Task: estimate the MACE-MPA-0 (machine-learned potential) result for intermetallic Ni3Pd (Imm2, #44).
Answer: bulk modulus 190 GPa

Task: estimate the SevenNet-0 (machine-learned potential) result for Al2GeSe (I-42d, #122) ((001) biaxial strain, ε = -0.8%).
Answer: volume 23.7 Å³/atom

Q: What does DFT (r2SCAN) give for KTP-type RbTiPO5 (remark: without LO-TO splitting)?
A: The highest zone-center phonon frequency is 1117 cm-1.

Q: What does DFT-PBEsol give for Ni9ZnBi2 (P4/mmm)?
A: The bulk modulus is 174 GPa.